DFT results

Calculations on the (114) surface of Ni4SiB (space group Pnma) (no spin) with r²SCAN yield a work function of 5.1 eV.
With r2SCAN+U, we obtain for the (010) surface of YNi2InO7 (space group Imma) (no spin) a work function of 3.8 eV.